Calculated properties

compound, system, theory, remark, result
gas-phase reaction ZnH2 + HF → ZnHF + H2, -, PBE0-D3(BJ), not checked against measurements; the barrier from the reactants' complex may be much higher, "apparent enthalpy barrier of the single step at 298 K, relative to infinitely separated reactants 25.1 kJ/mol; entropy of the transition state relative to the separated reactants at 298 K and 1 bar, single step -110 J/(mol K)"
the gas-phase oxidative addition Rh(CH2CHCH2)(CO)2 + HI → RhH(CH2CHCH2)I(CO)2, -, r2SCAN-D4//ωB97X-D3(BJ), "the same calculation in ωB97M-V missed its lab check on activation energies; part of the path wasn't followed, so the barrier may be higher", activation enthalpy at 298 K relative to the separated reactants on the singlet surface -20.6 kJ/mol
gas-phase reaction cyclo[C(CH(CH3)2)CH2CH2CH(CH3)CH2CH] → cyclo[C(CH(CH3)2)CHCH2CH(CH3)CHCH] + H2, -, ωB97M-V//PBE0-D3(BJ), this method missed its lab check on main-group barriers, activation enthalpy of an individual reaction step at 298 K 263.9 kJ/mol
the gas-phase reaction SiI3N(C(CH3)(NCH(CH3)2))(CH(CH3)2) → CH3CH(CH3)NC(CH3)NC(CH3)CH3 + SiHI3, -, rev-vdW-DF2//PBE0-D3(BJ), the same calculation in ωB97M-V missed its lab check on main-group barriers, activation enthalpy of an individual reaction step at 298 K 172.6 kJ/mol
gas-phase reaction As(OMe)3 + H2O → As(OH)(OMe)2 + MeOH, -, CCSD(T)//PBE0-D3(BJ), not checked against measurements; the barrier from the reactants' complex may be much higher, "apparent enthalpy barrier of the single step at 298 K, relative to infinitely separated reactants 104.3 kJ/mol"
abstraction reaction PtCl2(CO)2 + H → PtCl(CO)2 + HCl in the gas phase, -, r2SCAN-D4//ωB97X-D3(BJ), the same calculation in ωB97M-V missed its lab check on activation energies; strong spin-orbit coupling is left out, enthalpy of the doublet transition state relative to the separated reactants at 298 K -54.1 kJ/mol
gas-phase reaction MoO(NMe2)4 → Mo(O)H(NMe2)3 + MeN=CH2, -, ωB97M-V//PBE0-D3(BJ), not checked against measurements, single-step barrier height in enthalpy at 298 K 168.1 kJ/mol; Gibbs free energy of activation at 298 K and 1 bar (one step) 175 kJ/mol; Gibbs free energy of activation at 500 K and 1 bar (one step) 179 kJ/mol; Gibbs free energy of activation at 700 K and 1 bar (one step) 182 kJ/mol
the gas-phase reaction NbH5 + NH3 → NbH4(NH2) + H2, -, CCSD(T)//ωB97M-V, not checked against measurements; the reactants first form a complex; the barrier from the reactants' complex may be much higher, "apparent enthalpy barrier of the single step at 298 K, relative to infinitely separated reactants -49.0 kJ/mol"
abstraction reaction Nb(CH3)3Cl2 + H → Nb(CH3)3Cl + HCl in the gas phase, -, ωB97M-V//ωB97X-D3(BJ), this method missed its lab check on activation energies, enthalpy of the doublet transition state relative to the separated reactants at 298 K 30.6 kJ/mol
the gas-phase oxidative addition MoI4 + NH3 → MoH(NH2)I4, -, r2SCAN-D4//ωB97X-D3(BJ), the same calculation in ωB97M-V missed its lab check on activation energies, activation enthalpy at 298 K relative to the separated reactants on the singlet surface 144.0 kJ/mol
gas-phase reaction SiH3F → SiHF + H2, -, ωB97M(2)//PBE0-D3(BJ), the same calculation in ωB97M-V missed its lab check on main-group barriers, activation enthalpy of an individual reaction step at 298 K 287.4 kJ/mol
reaction Al(CH3)2Cl(g) + SiHCl3(g) → Al(SiCl3)(CH3)Cl(g) + CH4(g), -, PBE0-D3(BJ)//ωB97X-D3(BJ), not checked against measurements, activation enthalpy at 298 K relative to the separated reactants on the singlet surface 110.4 kJ/mol
reaction TaBr5(g) + SiHCl3(g) → Ta(SiCl3)Br4(g) + HBr(g), -, r2SCAN-D4//ωB97X-D3(BJ), not checked against measurements, activation enthalpy at 298 K relative to the separated reactants on the singlet surface 133.6 kJ/mol
the gas-phase reaction Ta(nPr)Cl4 → TaHCl4 + propene, -, CCSD(T)//PBE0-D3(BJ), not checked against measurements; the saddle lies below the separated products, single-step barrier height in enthalpy at 298 K 89.8 kJ/mol
gas-phase reaction Be(OEt)2 → BeH(OEt) + MeCHO, -, CCSD(T)//PBE0-D3(BJ), not checked against measurements; the saddle lies below the separated products, single-step barrier height in enthalpy at 298 K 190.0 kJ/mol
the gas-phase reaction CoCp(CO)2 + SiCl(OSiH3)3 → CoCl(CO)2 + Si(OSiH3)3(cyclo[CHCHCHCHCH]), second reactant: a molecular model of a chloride; surface modeled: silica, ωB97M-V//ωB97X-D3(BJ), not checked against measurements, activation enthalpy at 298 K relative to the separated reactants on the singlet surface 165.2 kJ/mol